An O atom (of a hydroxyl; neighbours Zn at 1.91 Å (which has 3 O), Ga at 1.95 Å (4 O); H at 0.972 Å; 0.97 Å from the defect) at interstitial H (charge +1; as a hydroxyl; nearest metals Zn at 2.4 Å, Ga at 2.5 Å, Zn at 2.7 Å, Zn at 3.3 Å and Zn at 3.3 Å) in low-density non-crystalline InGaZnO4 (mass density 4.75 g/cm³) was studied in LAK on r²SCAN geometries (remark: such values missed their lab check; a learned potential made the glass; includes a lasting rearrangement of the glass), where its C_Q(¹⁷O) equals 6.92 MHz and its EFG asymmetry parameter η equals 0.84.